Computed values

amorphous mixed oxide of indium, gallium and zinc in the atomic proportions 2:1:2, In atom (with a share of the trapped electrons; neighbours O at 2.14, 2.15, 2.20 and 2.34 Å; nearest metal Ga at 2.69 Å; 1.87 Å from the defect) at an O vacancy with one H 3.2 Å away (charge -1; as H on metal; the missing O was bonded to 1 In, 1 Ga and 2 Zn; the metals nearest to the vacant site are Ga at 1.5 Å, In at 1.9 Å, Zn at 2.2 Å, In at 3.0 Å and In at 3.6 Å) | r2SCAN ΔSCF (remark: not checked against measurements; a learned potential made the glass; metals trap two of the electrons, and in HSE06 such forms are almost never as stable as charge +1; without the cell's charged background, about 0.2 eV higher per unit of positive charge) | In 3d binding energy relative to the average for indium in the defect-free film -0.22 eV
glassy In2O3, In atom (neighbours O at 2.06, 2.08, 2.09, 2.20 and 2.29 Å; nearest metal In at 3.00 Å; 2.47 Å from the defect) at an O vacancy (charge +2; the missing O was bonded to 4 In; nearest metals In at 2.5 Å, In at 2.5 Å, In at 2.5 Å, In at 2.7 Å and In at 3.5 Å) | HSE06 ΔSCF on r2SCAN geometries (remark: not checked against measurements; a learned potential made the glass; without the cell's charged background, about 0.2 eV higher per unit of positive charge) | In 3d binding energy relative to the average for indium in the defect-free film 0.09 eV
a-SiO2-coated a-InGaZnO4, In atom (bonded to 4 O at 2.08 to 2.14 Å and 1 Cl at 2.57 Å; bonded to the added Cl; 0.6 Å into the amorphous InGaZnO4 from the interface) at an O vacancy with added Cl (charge +1; 1.5 Å into the amorphous InGaZnO4 from the interface) in a stack | HSE06 ΔSCF (remark: atoms' shifts narrowly missed their lab check; one small model of the interface) | In 3d CLS vs. the same atom with the defect absent 0.85 eV
amorphous mixed oxide of indium, gallium and zinc in the atomic proportions 10:1:1, In atom (neighbours O at 2.11, 2.24, 2.24, 2.33 and 2.38 Å; H at 1.76 Å; nearest metal Zn at 3.13 Å; 1.76 Å from the defect) at interstitial H (charge -1; as H on metal; nearest metals In at 1.8 Å, Zn at 2.7 Å, In at 2.9 Å, In at 3.3 Å and Ga at 3.3 Å) | r2SCAN ΔSCF (remark: not checked against measurements; a learned potential made the glass; the structure isn't a minimum in HSE06; usually not the lowest form at this charge; without the cell's charged background, about 0.2 eV higher per unit of positive charge) | In 3d binding energy relative to the average for indium in the defect-free film 0.01 eV
monoclinic hafnium oxide, In_Hf–Nb_Hf pair, charge 0, atom: In with 7 O at 2.09 to 2.35 Å, part of the defect | HSE06 ΔSCF on r2SCAN geometries (remark: such values missed their lab check, which had only other elements) | In 3d BE shift referenced to the indium-on-hafnium defect with charge -1 0.30 eV
amorphous In-Zn oxide (In:Zn = 1:1), In atom (with a share of the trapped electrons; neighbours O at 2.17, 2.18, 2.28, 2.31 and 2.44 Å; nearest metal In at 2.78 Å; 4.45 Å from the defect) at interstitial H (charge -1; as a hydroxyl; nearest metals In at 2.5 Å, In at 2.5 Å, In at 2.7 Å, Zn at 2.8 Å and In at 2.9 Å) | HSE06 ΔSCF on r2SCAN geometries (remark: not checked against measurements; a learned potential made the glass; it may ionize in a larger cell; metals trap two of the electrons, and in HSE06 such forms are almost never as stable as charge +1; without the cell's charged background, about 0.2 eV higher per unit of positive charge) | In 3d binding energy relative to the average for indium in the defect-free film -0.42 eV
amorphous In-Ga oxide (In:Ga = 2:1), In atom (neighbours O at 2.11, 2.15, 2.19, 2.19 and 2.26 Å; H at 1.88 Å; nearest metal Ga at 3.05 Å; 1.88 Å from the defect) at an O vacancy holding one H (charge -1; as H on metal; the missing O was bonded to 4 In; nearest metals In at 2.1 Å, In at 2.2 Å, In at 2.3 Å, In at 2.4 Å and Ga at 2.7 Å) | r2SCAN ΔSCF (remark: not checked against measurements; a learned potential made the glass; it may ionize in a larger cell; metals trap two of the electrons, and in HSE06 such forms are almost never as stable as charge +1; without the cell's charged background, about 0.2 eV higher per unit of positive charge) | In 3d binding energy relative to the average for indium in the defect-free film -0.31 eV
wurtzite gallium nitride, F_N–In_Ga pair, charge +2, atom: In with 3 N at 2.06 to 2.07 Å and 1 F at 2.27 Å, part of the defect | PBEsol ΔSCF on r2SCAN geometries (remark: such values missed their lab check, which had only other elements) | In 3d BE shift referenced to the indium-on-gallium defect with charge 0 1.46 eV
amorphous mixed oxide of indium, gallium and zinc in the atomic proportions 2:1:1, In atom (with a share of the trapped electrons; neighbours O at 2.17, 2.21, 2.25 and 2.44 Å; nearest metal Ga at 3.18 Å; 4.09 Å from the defect) at interstitial H (charge -1; as a hydroxyl; nearest metals Ga at 2.2 Å, Zn at 2.3 Å, In at 2.4 Å, In at 3.0 Å and In at 3.0 Å) | r2SCAN ΔSCF (remark: not checked against measurements; a learned potential made the glass; it may ionize in a larger cell; metals trap two of the electrons, and in HSE06 such forms are almost never as stable as charge +1; without the cell's charged background, about 0.2 eV higher per unit of positive charge) | In 3d binding energy relative to the average for indium in the defect-free film -0.95 eV
amorphous InGaZnO4 cooled from the melt at 3 K/ps, In atom (neighbours O at 2.19, 2.20, 2.20, 2.29 and 2.63 Å; H at 1.76 Å; nearest metal Zn at 3.03 Å; 1.76 Å from the defect) at an O vacancy holding two H (charge 0; as two H on metals; the missing O was bonded to 2 In and 2 Zn; nearest metals In at 2.0 Å, Zn at 2.0 Å, Zn at 2.2 Å, In at 2.7 Å and Ga at 3.3 Å) | HSE06 ΔSCF on r2SCAN geometries (remark: not checked against measurements; a learned potential made the glass) | In 3d binding energy relative to the average for indium in the defect-free film 0.47 eV
amorphous In-Ga oxide (In:Ga = 1:1), In atom (neighbours O at 2.03, 2.14, 2.17, 2.21 and 2.61 Å; H at 1.85 Å; nearest metal In at 3.20 Å; 1.85 Å from the defect) at an O vacancy holding two H (charge 0; as two H on metals; the missing O was bonded to 3 Ga; nearest metals Ga at 1.6 Å, Ga at 2.1 Å, Ga at 2.4 Å, In at 3.3 Å and Ga at 3.4 Å) | HSE06 ΔSCF on r2SCAN geometries (remark: not checked against measurements; a learned potential made the glass; includes a lasting rearrangement of the glass) | In 3d binding energy relative to the average for indium in the defect-free film -0.35 eV
amorphous ternary oxide containing indium and zinc in a mole ratio of 5 to 1, In atom (neighbours O at 2.07, 2.11, 2.12, 2.12 and 2.17 Å; nearest metal In at 3.17 Å; 1.98 Å from the defect) at an O vacancy (charge +2; the missing O was bonded to 4 In; nearest metals In at 2.0 Å, In at 2.5 Å, In at 2.9 Å, In at 3.0 Å and Zn at 3.2 Å) | r2SCAN ΔSCF (remark: not checked against measurements; a learned potential made the glass; includes a lasting rearrangement of the glass; without the cell's charged background, about 0.2 eV higher per unit of positive charge) | In 3d binding energy relative to the average for indium in the defect-free film 0.06 eV